| crystal | case | theory | remark | bond distance R(Mo–H) [Å] | shortest Mo–Mo bond length [Å] | largest bonded Mo–Mo distance [Å] |
|---|---|---|---|---|---|---|
| bare Mo(110) | surface Mo atom (bonded to H and 10 Mo; level with the adsorbate-free surface's top heavy atom; one of 4 alike) beside reacted SiH3(NEt2) (split into C4H11NSi (on Mo) and 2 × H (on Mo)), coverage 0.89 per nm² | r2SCAN+rVV10 | other products may be lower | 2.04 | 2.67 | 3.15 |